Simulation summary

We ran r2SCAN+rVV10 on a shorted capacitor of polar (Pca21) Hf0.5Zr0.5O2 (001) between O-ended RuO2(100) electrodes (8 cation planes thick, ordered alloy, rutile RuO2 strained to fit the film, abrupt single-domain model, polarization counted from cubic fluorite, with 1/2 O removed for each outermost cation at its top interface, polarized away from the top interface, at the interface that the polarization points away from) (remark: not checked against measurements; the film reconstructed here) and found that its number of contacts from film Zr to electrode O, normalized by interface area is 6.3 per nm², its minimum d(Zr–O) across the interface (film Zr, electrode O) is 1.99 Å, its ⟨d⟩ of Zr(film)–O(electrode) contacts is 2.26 Å, its number of contacts from film O to electrode Ru, normalized by interface area is 5.0 per nm², its minimum d(O–Ru) across the interface (film O, electrode Ru) is 2.00 Å and its ⟨d⟩ of O(film)–Ru(electrode) contacts is 2.05 Å.